Computed values

Within ωB97M-V/SMD//B3LYP-D4 with no outer waters, [Co(HO₂)(H₂O₂)(O₂)(H₂O)₃] (solvent: water) (octahedral, quintet, ligand bound by 2 O and 1 OH, protonated at O ×2 and coordinated O; ligand, in any protonation state: peroxide) (remark: a ligand is largely a radical, so the oxidation state is only formal) is found to have an integrated spin density on Co of 2.76.